Q: What does r2SCAN give for Mg3Zn2S3Se2 [R3m] (at 3 GPa) (remark: without LO-TO splitting)?
A: The top zone-centre optical mode is 408 cm⁻¹.

Q: What does PET-OMat-S (machine-learned potential) give for NiAu2In4 [R-3m] (remark: without LO-TO splitting)?
A: The top zone-centre optical mode is 204 cm⁻¹.

Task: estimate the rigid-ion Morse (force field) result for rutile-type ZrO2 (at 2 gigapascals) (remark: without LO-TO splitting).
Answer: top zone-centre optical mode 942 cm⁻¹
Measurements on ZrO2 (monoclinic, P21/c) at ambient pressure find a highest zone-centre phonon of 757 cm⁻¹ (highest Raman-active mode, Raman spectroscopy).

Q: What does Stillinger-Weber (force field) give for trigonal ordered ZnSe0.5Te0.5 [P3m1] (remark: without LO-TO splitting)?
A: The top zone-centre optical mode is 321 cm⁻¹.

Task: estimate the HSE06 result for tetragonal Ga2ZnSiAs4 [I-42m] (+1% biaxial strain parallel to (100)) (remark: without LO-TO splitting).
Answer: top zone-centre optical mode 388 cm⁻¹

Task: estimate the r²SCAN+D3(BJ)-ATM result for trigonal PtRbO6Br [P312] (remark: without LO-TO splitting).
Answer: top zone-centre optical mode 686 cm⁻¹

Q: What does PET-OMAD-S (machine-learned potential) give for orthorhombic Al2GaB2P5 [Imm2] (remark: without LO-TO splitting)?
A: The top zone-centre optical mode is 675 cm⁻¹.

Q: What does HSE06 give for wurtz-stannite CdAg2SiS4 (sheared by +3.6% between the [010] and [100] axes) (remark: without LO-TO splitting)?
A: The top zone-centre optical mode is 528 cm⁻¹.

Q: What does PBEsol give for tetragonal CuPS3 [P42/mnm] (at 2 gigapascals) (remark: without LO-TO splitting)?
A: The top zone-centre optical mode is 570 cm⁻¹.

Task: estimate the LDA result for orthorhombic CaRb2I3Cl [Immm] (remark: without LO-TO splitting).
Answer: top zone-centre optical mode 325 cm⁻¹

Task: estimate the LDA result for cubic SnSrBr6 [Fm-3m] (remark: without LO-TO splitting).
Answer: top zone-centre optical mode 208 cm⁻¹

Q: What does rVV10 give for bismuthinite (Bi2S3) (sheared by +3.6% between the [010] and [100] axes) (remark: without LO-TO splitting)?
A: The top zone-centre optical mode is 280 cm⁻¹.